Simulation summary

1. PbB2O4 (P2/c), neutral O vacancy, O-rich: DFT (r2SCAN) formation energy 5.5 eV
2. Ir13Ga12Si16 (Pm-3m, no. 221), V_Ir⁰, Ir-rich growth conditions: DFT (r2SCAN) formation energy -0.3 eV
3. Ti3CuAu2 (P4/nmm, no. 129), V_Cu⁰, Cu-rich growth conditions: DFT (r2SCAN) formation energy 1.2 eV
4. Zr2TaN3 (I4/mmm, no. 139), V_N⁰, N-rich growth conditions: DFT (r2SCAN) formation energy 1.0 eV
5. AgInSnSe2S2 (Imma, no. 74), V_Ag⁰, Ag-rich growth conditions: DFT (r2SCAN) formation energy 1.3 eV
6. UTaC2 (P63/mmc, no. 194), V_C⁰, C-rich growth conditions: DFT (r2SCAN) formation energy 1.8 eV
7. Ti3Ru5B2 (P4/mbm), neutral Ti vacancy, Ti-rich: DFT (r2SCAN) formation energy 4.2 eV
8. Ga5As3Te3 (P31m, no. 157), V_Ga⁰, Ga-rich growth conditions: DFT (r2SCAN) formation energy 2.5 eV